Simulation summary

Q: What does r2SCAN+SOC give for L12 Mg3In (Pm-3m)?
A: The volume is 22.2 A^3/atom.

Task: estimate the hybrid DFT (HSE06) result for Li1 Pd2 Sn1 (Fm-3m).
Answer: theoretical E_gap 0.00 eV

Task: estimate the PET-OMAD-S (machine-learned potential) result for Al1 Ti1 W2 (P42/mmc).
Answer: Hill-averaged shear modulus GH 89.22 GPa, Young's modulus E in the Hill approximation 232.1 GPa, elastic stiffness c11 366.0 GPa, elastic stiffness c12 110.1 GPa, elastic stiffness c13 115.8 GPa and elastic stiffness c33 332.6 GPa

Task: estimate the RPA@r2SCAN result for Mo5 Ti1 (Cmmm).
Answer: formation enthalpy -0.12 eV per atom

Task: estimate the DFT (r2SCAN) result for NiCo2Al3 (P4/mmm) (remark: without LO-TO splitting).
Answer: ω_max(Γ) 403 cm⁻¹

Task: estimate the SCAN+rVV10 result for F6 Ge1 Hg1 (R-3).
Answer: harmonic average of the effective mass of holes over crystal directions 3.160 m_0

Q: What does hybrid DFT (HSE06) give for Ag1 Al2 Pt1 Ti2 (P-6m2)?
A: The density of states within about 0.2 eV of the Fermi energy is 0.550 states/eV per atom.

Q: What does DFT (r2SCAN) give for Ba3 La4 S9 (R3)?
A: The volume is 32.3 A^3/atom.

Task: estimate the DFT (LDA) result for ordered InP0.75Sb0.25 (Amm2) ((100)-plane biaxial strain: +1.5%).
Answer: ΔE vs. the undeformed cell 4.564 meV per atom and average in-plane stress (tensile positive) 1.780 GPa

Task: estimate the HSE03+SOC result for Ge1 Lu2 Mo1 O8 (I-4).
Answer: theoretical smallest valence-to-conduction band gap at the same k-point 3.812 eV

Q: What does SevenNet-l3i5 (machine-learned potential) give for Sc3TaO7 (C2221) (remark: without LO-TO splitting)?
A: The ω_max(Γ) is 911 cm⁻¹.

Q: What does DFT (LDA) give for B2 P1 Sb1 (P-4m2) ([110], [001] shear strain component = +3.38%)?
A: The ΔE vs. the undeformed cell is 6.734 meV per atom and the shear stress is 4.510 GPa.

Q: What does PET-MAD-S 1.6+D3(BJ) (machine-learned potential) give for Ga1 In2 Sb3 (P3m1)?
A: The formation enthalpy is -0.19 eV per atom.

Q: What does PBE0 give for Ag1 Cs1 F4 Rb2 (Imm2)?
A: The volume is 22.8 A^3/atom.

Q: What does hybrid DFT (HSE06) give for Cl6 Ge1 Rb1 Sc1 (P312) (remark: doubtful: two programs disagree under PBEsol)?
A: The c is 7.261 Å.

Task: estimate the DFT-PBEsol result for Ba2 O6 Sn1 Zr1 (Fm-3m) (remark: doubtful: two programs disagree under PBEsol).
Answer: lowest zone-center optical phonon frequency (negative if imaginary) 58.25 cm⁻¹